DFT results

compound & space group & system & functional & ΔE$_{f}$ [eV per atom] \\
\hline
inverse Heusler Fe$_{2}$NiGa & - & - & r2SCAN & -0.18 \\
TiP2 & I4/mcm & - & r2SCAN & -0.84 \\
Ti3MoAl2 & P-3m1 & - & r2SCAN & -0.42 \\
Fe$_{4}$SnSe$_{9}$ & P-1 & - & r2SCAN+rVV10 & -0.33 \\
TaNb$_{2}$Sn & P4/nmm & spin polarization neglected & r2SCAN & 0.00 \\
tetragonal Ba2CuFMgO2Te & P4/nmm, #129 & - & HSE06+D3 & -2.46 \\
Ba$_{7}$Ca$_{16}$CdBr$_{48}$ & P31m & - & r2SCAN0 & -2.39 \\
BaLa$_{7}$SbAs$_{5}$S$_{2}$ & Pmma & - & r2SCAN+rVV10 & -1.93 \\
Ca$_{7}$Mg$_{16}$PtF$_{48}$ & Cm & - & r2SCAN0 & -3.88 \\
AgCd$_{2}$AlO$_{4}$ & I-4 & - & r2SCAN & -1.60 \\
Zr4Ge3Si5 & Amm2 & - & r2SCAN & -0.63 \\
GdYBi$_{22}$Cu$_{8}$O$_{48}$ & C2 & - & r2SCAN+U & -1.32 \\
Th$_{2}$CN & R-3m & - & HSE06 & -1.04 \\
orthorhombic Nb2MoCN2 & Amm2 & - & r2SCAN & -0.91 \\
KBa$_{3}$Hf$_{2}$TaO$_{10}$ & P4/mmm & - & r2SCAN & -3.36 \\
orthorhombic Gd$_{2}$TiO$_{5}$ & - & - & r2SCAN & -3.66 \\